Relaxed structures from a DFT study of Mg on Ir's site at the 1/2⟨110⟩ 60° dislocation in Ir (Fm-3m)

They can include metastable forms and reference structures, such as a clean host or a free molecule. Learned potentials proposed many of the starting structures, and made any amorphous part.

The defect in the dipole's cell (Ir629Mg), relaxed in PBEsol with the first 417 atoms held:
630
Lattice="41.2196 0 -0.6772 1.2199 26.5685 0.7014 0 0 8.1259" pbc="T T T"
Ir 34.02 0.874 -0.262
Ir 29.19 1.041 -0.292
Ir 24.336 1.26 -0.314
Ir 38.848 0.854 -0.192
Ir 35.643 3.057 -0.193
Ir 30.854 3.17 -0.224
Ir 26.027 3.374 -0.24
Ir 32.51 5.323 -0.163
Ir 27.737 5.492 -0.171
Ir 22.82 5.698 -0.175
Ir 40.429 3.069 -0.131
Ir 37.247 5.254 -0.142
Ir 24.94 7.872 -0.109
Ir 20.484 8.04 -0.073
Ir 26.536 10.019 -0.053
Ir 16.011 7.983 0.024
Ir 21.998 10.23 -0.01
Ir 23.564 12.403 0.025
Ir 17.475 10.246 0.074
Ir 19.005 12.484 0.07
Ir 15.953 14.682 0.139
Ir 20.551 14.695 0.09
Ir 22.118 16.889 0.12
Ir 12.946 10.178 0.213
Ir 14.444 12.432 0.158
Ir 11.351 14.57 0.23
Ir 23.715 19.074 0.159
Ir 25.382 21.24 0.206
Ir 11.497 7.925 0.259
Ir 9.859 12.287 0.304
Ir 27.056 23.379 0.269
Ir 28.732 25.497 0.338
Ir 23.893 25.694 0.313
Ir 8.376 9.992 0.387
Ir 5.27 12.09 0.448
Ir 6.76 14.384 0.36
Ir 2.274 7.549 0.544
Ir 6.922 7.704 0.468
Ir 3.773 9.811 0.503
Ir 2.463 0.949 0.604
Ir 3.997 3.19 0.607
Ir 0.762 5.301 0.563
Ir 5.506 5.436 0.586
Ir 7.292 1.122 0.678
Ir 8.803 3.365 0.669
Ir 10.305 5.602 0.677
Ir 12.145 1.304 0.775
Ir 17.028 1.386 0.948
Ir 13.699 3.519 0.879
Ir 21.9 1.357 1.022
Ir 18.641 3.585 1.041
Ir 36.431 0.846 1.119
Ir 31.609 0.943 1.074
Ir 26.766 1.15 1.052
Ir 33.252 3.097 1.143
Ir 28.447 3.265 1.122
Ir 23.597 3.489 1.104
Ir 15.245 5.711 1.092
Ir 38.034 3.048 1.187
Ir 34.88 5.274 1.2
Ir 39.614 5.263 1.228
Ir 30.131 5.398 1.186
Ir 25.317 5.599 1.183
Ir 20.22 5.746 1.175
Ir 27.206 7.746 1.238
Ir 18.258 8.008 1.315
Ir 22.705 7.995 1.259
Ir 24.265 10.141 1.319
Ir 2.131 25.277 1.271
Ir 19.733 10.259 1.379
Ir 21.284 12.469 1.398
Ir 22.851 14.649 1.43
Ir 5.482 23.209 1.39
Ir 6.988 25.452 1.382
Ir 13.752 7.978 1.495
Ir 15.216 10.219 1.49
Ir 16.726 12.467 1.462
Ir 13.652 14.636 1.533
Ir 18.251 14.704 1.465
Ir 24.428 16.827 1.468
Ir 15.171 16.891 1.512
Ir 19.802 16.921 1.481
Ir 12.038 19.034 1.535
Ir 16.707 19.131 1.51
Ir 21.382 19.122 1.511
Ir 8.789 21.141 1.481
Ir 13.537 21.285 1.504
Ir 18.272 21.353 1.531
Ir 10.291 23.387 1.456
Ir 15.081 23.522 1.514
Ir 11.82 25.629 1.454
Ir 12.154 12.372 1.579
Ir 9.054 14.484 1.645
Ir 10.546 16.768 1.584
Ir 7.398 18.868 1.626
Ir 23.007 21.306 1.554
Ir 24.653 23.467 1.613
Ir 19.867 23.557 1.579
Ir 16.652 25.742 1.564
Ir 21.483 25.749 1.647
Ir 9.222 7.81 1.74
Ir 10.664 10.097 1.656
Ir 7.565 12.187 1.735
Ir 5.95 16.577 1.71
Ir 26.309 25.604 1.682
Ir 6.079 9.893 1.807
Ir 0.049 0.886 1.904
Ir 1.602 3.119 1.934
Ir 3.131 5.362 1.928
Ir 4.603 7.618 1.871
Ir 4.875 1.031 1.997
Ir 6.399 3.274 1.99
Ir 7.892 5.521 1.958
Ir 9.719 1.218 2.072
Ir 11.224 3.461 2.081
Ir 14.583 1.353 2.225
Ir 19.468 1.397 2.347
Ir 16.165 3.555 2.34
Ir 12.782 5.647 2.277
Ir 34.02 0.874 2.447
Ir 29.19 1.041 2.416
Ir 24.336 1.26 2.395
Ir 21.138 3.581 2.435
Ir 38.848 0.854 2.517
Ir 35.643 3.057 2.515
Ir 30.854 3.17 2.485
Ir 26.027 3.374 2.469
Ir 32.51 5.323 2.546
Ir 27.737 5.492 2.538
Ir 17.706 5.741 2.507
Ir 22.82 5.698 2.534
Ir 40.429 3.069 2.577
Ir 37.247 5.254 2.567
Ir 24.94 7.872 2.6
Ir 20.484 8.04 2.636
Ir 16.011 7.983 2.732
Ir 26.536 10.019 2.656
Ir 21.998 10.23 2.698
Ir 23.564 12.403 2.733
Ir 4.559 25.355 2.693
Ir 17.475 10.246 2.783
Ir 19.005 12.484 2.778
Ir 15.953 14.682 2.848
Ir 20.551 14.695 2.799
Ir 17.486 16.921 2.847
Ir 22.118 16.889 2.828
Ir 6.395 21.055 2.807
Ir 11.166 21.22 2.848
Ir 7.888 23.301 2.78
Ir 12.688 23.464 2.837
Ir 9.407 25.544 2.772
Ir 12.946 10.178 2.922
Ir 14.444 12.432 2.867
Ir 11.351 14.57 2.938
Ir 12.857 16.839 2.896
Ir 9.711 18.96 2.923
Ir 14.371 19.093 2.871
Ir 19.045 19.142 2.863
Ir 23.715 19.074 2.867
Ir 25.382 21.24 2.915
Ir 15.905 21.333 2.87
Ir 20.639 21.343 2.898
Ir 17.475 23.554 2.904
Ir 14.233 25.7 2.857
Ir 11.497 7.925 2.968
Ir 9.859 12.287 3.013
Ir 8.244 16.68 2.993
Ir 27.056 23.379 2.977
Ir 22.258 23.529 2.953
Ir 28.732 25.497 3.046
Ir 23.893 25.694 3.022
Ir 19.07 25.762 2.969
Ir 8.376 9.992 3.096
Ir 6.76 14.384 3.069
Ir 6.922 7.704 3.177
Ir 3.773 9.811 3.212
Ir 5.27 12.09 3.156
Ir 2.463 0.949 3.312
Ir 3.997 3.19 3.316
Ir 0.762 5.301 3.272
Ir 5.506 5.436 3.295
Ir 2.274 7.549 3.253
Ir 7.292 1.122 3.386
Ir 8.803 3.365 3.377
Ir 10.305 5.602 3.386
Ir 12.145 1.304 3.484
Ir 13.699 3.519 3.587
Ir 17.028 1.386 3.657
Ir 21.9 1.357 3.731
Ir 18.641 3.585 3.749
Ir 36.431 0.846 3.828
Ir 31.609 0.943 3.783
Ir 26.766 1.15 3.761
Ir 28.447 3.265 3.831
Ir 23.597 3.489 3.813
Ir 15.245 5.711 3.801
Ir 38.034 3.048 3.895
Ir 33.252 3.097 3.852
Ir 34.88 5.274 3.908
Ir 39.614 5.263 3.937
Ir 30.131 5.398 3.894
Ir 25.317 5.599 3.892
Ir 20.22 5.746 3.883
Ir 27.206 7.746 3.947
Ir 18.258 8.008 4.023
Ir 22.705 7.995 3.968
Ir 24.265 10.141 4.028
Ir 2.131 25.277 3.98
Ir 19.733 10.259 4.088
Ir 21.284 12.469 4.106
Ir 22.851 14.649 4.139
Ir 5.482 23.209 4.098
Ir 6.988 25.452 4.091
Ir 13.752 7.978 4.203
Ir 15.216 10.219 4.199
Ir 16.726 12.467 4.17
Ir 13.652 14.636 4.241
Ir 18.251 14.704 4.174
Ir 24.428 16.827 4.177
Ir 15.171 16.891 4.221
Ir 19.802 16.921 4.19
Ir 12.038 19.034 4.244
Ir 16.707 19.132 4.218
Ir 21.382 19.122 4.219
Ir 8.789 21.141 4.19
Ir 13.537 21.285 4.213
Ir 18.272 21.353 4.239
Ir 10.291 23.387 4.164
Ir 15.081 23.522 4.222
Ir 11.82 25.629 4.163
Ir 12.154 12.372 4.288
Ir 10.546 16.768 4.292
Ir 7.398 18.868 4.335
Ir 23.007 21.306 4.263
Ir 24.653 23.467 4.322
Ir 19.867 23.557 4.287
Ir 16.652 25.742 4.273
Ir 9.222 7.81 4.449
Ir 10.664 10.097 4.365
Ir 7.565 12.187 4.444
Ir 9.054 14.484 4.353
Ir 5.95 16.577 4.419
Ir 26.309 25.604 4.39
Ir 21.483 25.749 4.355
Ir 6.079 9.893 4.516
Ir 0.049 0.886 4.613
Ir 1.602 3.119 4.642
Ir 3.131 5.362 4.637
Ir 4.603 7.618 4.579
Ir 4.875 1.031 4.705
Ir 6.399 3.274 4.699
Ir 7.892 5.521 4.667
Ir 9.719 1.218 4.78
Ir 11.224 3.461 4.79
Ir 14.583 1.353 4.933
Ir 16.165 3.555 5.048
Ir 12.782 5.647 4.985
Ir 29.19 1.041 5.125
Ir 24.336 1.26 5.103
Ir 19.468 1.397 5.056
Ir 21.138 3.581 5.144
Ir 34.02 0.874 5.156
Ir 38.848 0.854 5.226
Ir 35.643 3.057 5.224
Ir 30.854 3.17 5.194
Ir 26.027 3.374 5.178
Ir 27.737 5.492 5.246
Ir 17.706 5.741 5.216
Ir 22.82 5.698 5.243
Ir 40.429 3.069 5.286
Ir 32.51 5.323 5.254
Ir 37.247 5.254 5.275
Ir 24.94 7.872 5.308
Ir 20.484 8.04 5.344
Ir 16.011 7.983 5.441
Ir 26.536 10.019 5.365
Ir 21.998 10.23 5.407
Ir 23.564 12.403 5.442
Ir 4.559 25.355 5.402
Ir 17.475 10.246 5.492
Ir 19.005 12.484 5.487
Ir 20.551 14.695 5.508
Ir 22.118 16.889 5.537
Ir 6.395 21.055 5.516
Ir 7.888 23.301 5.489
Ir 12.688 23.464 5.546
Ir 9.407 25.544 5.481
Ir 12.946 10.178 5.63
Ir 14.444 12.432 5.576
Ir 11.351 14.57 5.647
Ir 15.953 14.682 5.556
Ir 12.857 16.839 5.605
Ir 17.486 16.921 5.556
Ir 9.711 18.96 5.631
Ir 14.371 19.093 5.58
Ir 19.045 19.142 5.572
Ir 23.715 19.074 5.576
Ir 11.166 21.22 5.557
Ir 25.382 21.24 5.623
Ir 15.905 21.333 5.579
Ir 20.639 21.343 5.607
Ir 17.475 23.554 5.613
Ir 14.233 25.7 5.565
Ir 11.497 7.925 5.676
Ir 9.859 12.287 5.722
Ir 8.244 16.68 5.702
Ir 27.056 23.379 5.686
Ir 22.258 23.529 5.662
Ir 23.893 25.694 5.73
Ir 19.07 25.762 5.678
Ir 8.376 9.992 5.804
Ir 6.76 14.384 5.778
Ir 28.732 25.497 5.755
Ir 6.922 7.704 5.885
Ir 3.773 9.811 5.921
Ir 5.27 12.09 5.865
Ir 2.463 0.949 6.021
Ir 3.997 3.19 6.024
Ir 0.762 5.301 5.981
Ir 5.506 5.436 6.003
Ir 2.274 7.549 5.961
Ir 7.292 1.122 6.095
Ir 8.803 3.365 6.086
Ir 10.305 5.602 6.094
Ir 12.145 1.304 6.192
Ir 13.699 3.519 6.296
Ir 17.028 1.386 6.366
Ir 21.9 1.357 6.439
Ir 36.431 0.846 6.537
Ir 31.609 0.943 6.492
Ir 26.766 1.15 6.47
Ir 28.447 3.265 6.539
Ir 23.597 3.489 6.521
Ir 18.641 3.585 6.458
Ir 15.245 5.711 6.509
Ir 38.034 3.048 6.604
Ir 33.252 3.097 6.561
Ir 34.88 5.274 6.617
Ir 39.614 5.263 6.645
Ir 30.131 5.398 6.603
Ir 25.317 5.599 6.6
Ir 20.22 5.746 6.592
Ir 27.206 7.746 6.655
Ir 18.258 8.008 6.732
Ir 22.705 7.995 6.677
Ir 24.265 10.141 6.737
Ir 2.131 25.277 6.689
Ir 19.733 10.259 6.796
Ir 21.284 12.469 6.815
Ir 22.851 14.649 6.848
Ir 5.482 23.209 6.807
Ir 6.988 25.452 6.799
Ir 13.752 7.978 6.912
Ir 15.216 10.219 6.908
Ir 16.726 12.467 6.879
Ir 18.251 14.704 6.882
Ir 24.428 16.827 6.886
Ir 15.171 16.891 6.929
Ir 19.802 16.921 6.899
Ir 16.707 19.132 6.927
Ir 21.382 19.122 6.928
Ir 8.789 21.141 6.899
Ir 13.537 21.285 6.922
Ir 18.272 21.353 6.948
Ir 10.291 23.387 6.873
Ir 15.081 23.522 6.931
Ir 11.82 25.629 6.871
Ir 12.154 12.372 6.997
Ir 13.652 14.636 6.95
Ir 10.546 16.768 7.001
Ir 7.398 18.868 7.043
Ir 12.038 19.034 6.952
Ir 23.007 21.306 6.971
Ir 24.653 23.467 7.03
Ir 19.867 23.557 6.996
Ir 16.652 25.742 6.982
Ir 10.664 10.097 7.074
Ir 9.054 14.484 7.062
Ir 5.95 16.577 7.128
Ir 26.309 25.604 7.099
Ir 21.483 25.749 7.064
Ir 9.222 7.81 7.158
Ir 6.079 9.893 7.224
Ir 7.565 12.187 7.153
Ir 0.049 0.886 7.322
Ir 3.131 5.362 7.346
Ir 4.603 7.618 7.288
Ir 4.875 1.031 7.414
Ir 1.602 3.119 7.351
Ir 6.399 3.274 7.407
Ir 7.892 5.521 7.376
Ir 9.719 1.218 7.489
Ir 11.224 3.461 7.498
Ir 14.583 1.353 7.642
Ir 12.782 5.647 7.694
Ir 19.468 1.397 7.765
Ir 16.165 3.555 7.757
Ir 21.138 3.581 7.852
Ir 17.706 5.741 7.925
Ir 4.559 25.355 8.11
Ir 6.395 21.055 8.225
Ir 7.888 23.301 8.198
Ir 9.407 25.544 8.19
Ir 12.857 16.839 8.313
Ir 17.486 16.921 8.265
Ir 9.711 18.96 8.34
Ir 14.371 19.093 8.289
Ir 19.045 19.142 8.28
Ir 11.166 21.22 8.266
Ir 15.905 21.333 8.287
Ir 20.639 21.343 8.316
Ir 12.688 23.464 8.254
Ir 17.475 23.554 8.321
Ir 14.233 25.7 8.274
Ir 8.244 16.68 8.411
Ir 22.258 23.529 8.371
Ir 19.07 25.762 8.387
Ir 34.148 7.499 -0.119
Ir 38.822 7.468 -0.116
Ir 29.503 7.641 -0.119
Ir 35.734 9.696 -0.086
Ir 40.366 9.703 -0.112
Ir 31.117 9.814 -0.073
Ir 37.29 11.904 -0.065
Ir 38.81 14.146 -0.052
Ir 40.334 16.383 -0.074
Ir 41.802 18.628 -0.055
Ir 32.688 11.971 -0.034
Ir 28.117 12.181 -0.007
Ir 34.263 14.146 0.001
Ir 29.709 14.349 0.036
Mg 35.819 16.352 0.028
Ir 25.146 14.571 0.064
Ir 31.288 16.504 0.081
Ir 26.727 16.74 0.107
Ir 32.865 18.633 0.138
Ir 37.305 18.608 0.093
Ir 28.34 18.902 0.158
Ir 35.248 20.872 0.217
Ir 30.18 21.047 0.211
Ir 40.238 20.885 0.266
Ir 36.839 23.021 0.341
Ir 31.899 23.156 0.287
Ir 3.662 16.478 0.446
Ir 38.466 25.216 0.426
Ir 33.595 25.282 0.365
Ir 2.169 14.212 0.515
Ir 41.78 23.075 0.462
Ir 0.669 11.953 0.552
Ir 36.483 7.469 1.238
Ir 41.159 7.497 1.234
Ir 31.818 7.557 1.234
Ir 33.42 9.732 1.277
Ir 38.051 9.679 1.257
Ir 28.818 9.904 1.288
Ir 34.991 11.924 1.307
Ir 39.587 11.918 1.263
Ir 30.399 12.072 1.334
Ir 36.542 14.119 1.332
Ir 41.098 14.162 1.254
Ir 38.072 16.362 1.33
Ir 3.973 20.985 1.346
Ir 25.841 12.299 1.363
Ir 31.987 14.238 1.372
Ir 27.431 14.464 1.405
Ir 33.554 16.406 1.418
Ir 39.548 18.624 1.398
Ir 29.01 16.63 1.451
Ir 35.073 18.597 1.49
Ir 30.617 18.783 1.506
Ir 26.036 19 1.514
Ir 32.648 20.933 1.566
Ir 37.776 20.862 1.593
Ir 27.77 21.152 1.565
Ir 29.472 23.273 1.631
Ir 39.32 23.043 1.739
Ir 34.34 23.054 1.659
Ir 36.028 25.219 1.744
Ir 31.16 25.385 1.703
Ir 4.465 14.287 1.794
Ir 40.91 25.243 1.845
Ir 1.461 9.747 1.894
Ir 2.971 12.012 1.859
Ir 1.386 16.412 1.884
Ir 2.837 18.655 1.852
Ir 1.476 20.937 2.418
Ir 34.148 7.498 2.59
Ir 38.822 7.468 2.594
Ir 29.502 7.641 2.59
Ir 35.732 9.689 2.622
Ir 40.367 9.702 2.596
Ir 31.114 9.809 2.637
Ir 37.294 11.892 2.644
Ir 40.342 16.38 2.629
Ir 32.693 11.983 2.674
Ir 28.117 12.18 2.702
Ir 38.816 14.139 2.655
Ir 34.269 14.167 2.704
Ir 29.708 14.346 2.743
Ir 35.818 16.357 2.734
Ir 41.805 18.633 2.653
Ir 3.046 23.114 2.667
Ir 25.146 14.57 2.773
Ir 31.279 16.508 2.792
Ir 26.728 16.74 2.817
Ir 37.303 18.565 2.782
Ir 32.852 18.643 2.857
Ir 28.338 18.902 2.866
Ir 35.237 20.891 2.934
Ir 30.181 21.047 2.92
Ir 40.236 20.881 2.978
Ir 31.899 23.157 2.996
Ir 5.106 18.754 3.079
Ir 36.841 23.024 3.051
Ir 38.465 25.216 3.135
Ir 33.595 25.282 3.073
Ir 2.171 14.211 3.223
Ir 3.662 16.477 3.155
Ir 41.777 23.073 3.171
Ir 0.67 11.953 3.26
Ir 36.484 7.468 3.946
Ir 41.159 7.498 3.943
Ir 31.818 7.557 3.943
Ir 33.421 9.737 3.984
Ir 38.048 9.693 3.966
Ir 28.818 9.905 3.998
Ir 34.993 11.928 4.016
Ir 39.593 11.916 3.971
Ir 30.401 12.073 4.043
Ir 36.543 14.132 4.041
Ir 41.102 14.156 3.961
Ir 38.078 16.355 4.046
Ir 25.841 12.3 4.071
Ir 31.987 14.24 4.084
Ir 27.43 14.467 4.114
Ir 33.557 16.408 4.124
Ir 39.543 18.616 4.106
Ir 3.974 20.984 4.055
Ir 29.025 16.628 4.16
Ir 35.082 18.584 4.186
Ir 30.612 18.787 4.217
Ir 26.037 19.001 4.222
Ir 32.656 20.942 4.275
Ir 37.765 20.851 4.291
Ir 27.772 21.152 4.273
Ir 29.472 23.273 4.34
Ir 39.314 23.041 4.447
Ir 34.351 23.053 4.367
Ir 31.16 25.385 4.412
Ir 4.464 14.287 4.503
Ir 36.028 25.22 4.453
Ir 1.461 9.748 4.603
Ir 2.971 12.011 4.568
Ir 1.37 16.412 4.596
Ir 2.839 18.651 4.559
Ir 40.907 25.241 4.553
Ir 1.478 20.937 5.125
Ir 34.148 7.499 5.299
Ir 38.821 7.469 5.3
Ir 29.502 7.641 5.297
Ir 35.732 9.69 5.332
Ir 40.367 9.702 5.306
Ir 31.114 9.809 5.343
Ir 37.295 11.889 5.345
Ir 40.346 16.377 5.336
Ir 32.693 11.984 5.386
Ir 28.117 12.181 5.41
Ir 38.82 14.136 5.359
Ir 34.268 14.169 5.428
Ir 35.823 16.355 5.446
Ir 41.802 18.633 5.364
Ir 3.047 23.113 5.375
Ir 29.707 14.346 5.454
Ir 25.146 14.57 5.481
Ir 31.281 16.508 5.501
Ir 26.728 16.74 5.524
Ir 37.299 18.572 5.524
Ir 32.86 18.641 5.554
Ir 28.337 18.902 5.576
Ir 35.217 20.888 5.642
Ir 30.181 21.047 5.628
Ir 40.237 20.883 5.686
Ir 31.899 23.157 5.704
Ir 5.104 18.754 5.788
Ir 36.833 23.019 5.755
Ir 38.46 25.214 5.843
Ir 33.595 25.281 5.783
Ir 2.171 14.211 5.933
Ir 3.661 16.476 5.861
Ir 41.78 23.074 5.879
Ir 0.67 11.953 5.971
Ir 36.483 7.469 6.655
Ir 41.158 7.497 6.652
Ir 31.817 7.556 6.651
Ir 33.42 9.734 6.691
Ir 38.051 9.679 6.677
Ir 28.818 9.904 6.707
Ir 34.992 11.925 6.725
Ir 39.588 11.917 6.682
Ir 36.547 14.105 6.736
Ir 41.098 14.162 6.672
Ir 30.398 12.073 6.75
Ir 25.841 12.299 6.78
Ir 31.987 14.239 6.794
Ir 27.43 14.464 6.823
Ir 33.559 16.404 6.837
Ir 38.078 16.356 6.751
Ir 39.545 18.619 6.815
Ir 3.974 20.984 6.763
Ir 29.01 16.631 6.87
Ir 35.087 18.588 6.903
Ir 30.618 18.783 6.924
Ir 26.035 19 6.931
Ir 32.647 20.933 6.984
Ir 37.776 20.87 6.992
Ir 27.771 21.152 6.982
Ir 29.473 23.273 7.048
Ir 34.34 23.052 7.08
Ir 31.16 25.385 7.121
Ir 4.464 14.288 7.211
Ir 39.321 23.045 7.156
Ir 36.027 25.218 7.162
Ir 1.461 9.747 7.312
Ir 2.971 12.012 7.277
Ir 1.385 16.412 7.304
Ir 2.838 18.653 7.267
Ir 40.91 25.243 7.261
Ir 1.478 20.936 7.835
Ir 3.047 23.114 8.083
Ir 5.105 18.754 8.496
